DFT results

formula  symmetry  case  observed  functional  remark  result
ordered In0.5Ga0.5Sb  Cm  Se_Sb defect (next to 1 Ga and 3 In), under +2% of biaxial strain in the (11-20) plane ({110} on the underlying cubic axes), 1 in 18  -  GGA-PBEsol  -  substitution energy E_sub -0.36 eV
ZrO2  -  thin film exposing the (100) face, about 7 Å thick  -  HSEsol  -  theoretical direct band gap 5.035 eV
Fe2Co3NiO8  R-3m  -  -  GGA-PBE  -  D(E) averaged from about 0.4 eV below to about 0.4 eV above E_F 0.615 states/eV per atom; spin polarisation of the electronic states near the Fermi level -40.93 %; maximum local spin moment 3.647 μB
ordered Zr0.5Ti0.5Te2  C2/m  -  -  r2SCAN+rVV10  -  D(E) averaged from about 0.4 eV below to about 0.4 eV above E_F 0.361 states/eV per atom
PtPdSi2  Pmc2_1  (010)-oriented surface, 12.0 Å film  -  r2SCAN+SOC  -  surface formation energy 2.12 J m-2
La2S2Te  Fmmm  -  -  GGA-PBEsol  -  maximum zone-centre phonon frequency ω_max of the modelled cell 340.1 cm-1
InBP2  P3m1  (11-20)-oriented surface, 5.5 Å film  -  SevenNet-0 (machine-learned potential)  -  surface formation energy -0.13 J m-2
ordered SnS0.5Se1.5  Pc  -  -  PET-OMat-S+D3(BJ) (machine-learned potential)  -  shear modulus (VRH average) 19.26 GPa; isotropic Young's modulus in the Voigt–Reuss–Hill (VRH) scheme 49.37 GPa; ν_VRH 0.281
CuMnAs  P4/nmm  (100) surface, 3.5 Å film  -  MACE-MPA-0 (machine-learned potential)  not the ground state  surface formation energy 0.85 J m-2
BaCdSnH2  P3m1  neutral V_Sn defect, 40-atom cell  -  GGA-PBEsol  -  D(E) averaged from about 0.4 eV below to about 0.4 eV above E_F 0.103 states/eV per atom
Pd  -  (001)-oriented surface, 11.6 Å film  Pd (fcc, Fm-3m): mean surface energy 2.1 J/m²  GGA-PBEsol  -  surface formation energy 1.89 J m-2
ordered Zn2Sn0.5Si0.5O4  F-43m  P_O defect (1-fold site), 1 in 32  -  HSE  doubtful  theoretical widest band gap in the vicinity of the Fermi level 1.004 eV; theoretical highest occupied to lowest unoccupied eigenvalue gap 1.004 eV